Computed values

With r2SCAN+SOC, we obtain for PtAu₂AgIn₂ (R3m) (at 1.5 GPa) a density of states within about 0.2 eV of the Fermi level of 0.373 states/eV per atom.
With SevenNet-l3i5 (machine-learned potential), we obtain for HfAuSi2 (P4/nmm) (remark: without LO-TO splitting) a top optical phonon of 291 cm⁻¹.
Calculations on TaS₂ (R3̄m) (+2% uniaxial strain along [0001]) with MS-PBEl yield a density of states within about 0.2 eV of the Fermi level of 0.495 states/eV per atom.
Calculations on MgCdS2 (P3m1) (-1% biaxial strain in the (10-10) plane) with DFT-HSE06 yield a mean electron mass of 0.22 electron masses.